Simulation summary

1. Y2CaO2 (space group I4/mmm), (103) facet: r2SCAN+rVV10 specific surface energy 0.8 J/m^2